DFT results

Formula  Theory  Remark  Result
SiO2(101) [I-42d] grown on hexagonal CdSe(10-10), fit 2  r2SCAN+rVV10  -  work of separation 0.0836 J/m²; shortest distance across 2.11 Å; interface dipole 0.481 eV
R-3m NaYS2(10-14) on Fm-3m CaF2(110), fit 2  r2SCAN+rVV10 with HSE06 band edges  -  valence offset (film less substrate) 4.30 eV; conduction offset (film less substrate) -2.01 eV
vertical ZnPS3/MoS2 heterostructure of monolayers  r2SCAN+rVV10 with HSE06 band edges  this method failed a lab check: barrier for holes  hole barrier from the lower sheet into the upper 0.560 eV
F-43m GaSb(110) on Pnma NaMgF3(001)  r2SCAN+rVV10  -  work of separation 0.364 J/m²; shortest distance across 1.95 Å; interface dipole 0.657 eV
vertical WTe2/ZrSe2 heterostructure of monolayers  r2SCAN+rVV10 with HSE06 band edges  unreliable, as it has next to no gap  electron barrier from the lower sheet into the upper 1.17 eV
R-3m PtCoO2(01-12) on P-4m2 AlInP2(100) [zincblende (110)]  r2SCAN+rVV10  this method failed a lab check: work of separation  work of separation 1.43 J/m²
KTaO3(100)/Cu2CdSnS4(001) stack  r2SCAN+rVV10 with HSE06 band edges  -  valence offset (film less substrate) -2.28 eV; conduction offset (film less substrate) 0.0792 eV
Sn(100)/1L MoS2 junction  r2SCAN+rVV10 with HSE06 band edges  this method failed a lab check: a barrier's change between two contacts, against spectra  electron barrier 0.430 eV; hole barrier 1.65 eV